DFT results

Crystal & Case & Theory & Remark & Total spin magnetic moment (q = 0) [Bohr magnetons] \\
\hline
O vacancy with added H and OH near the interface of SiO2 on the polar faces of 4H-SiC & 0.7 Å deep in amorphous SiO$_{2}$ measured from interface 2, SiO$_{2}$ on the (000$\bar{1}$) C face of 4H-SiC & hybrid DFT (HSE06) & one site in one model; its depth differs with its charge & 0.00 \\